We ran DFT (r2SCAN) on a (10-11)-oriented surface of LaInO$_3$ (lanthanum indium oxide) (space group P6$_3$/mmc) (terminated by half a layer of La, with 2 O beneath, from the bulk band edges) and found that its E$_{vac}$ − E$_{VBM}$ is 4.94 eV.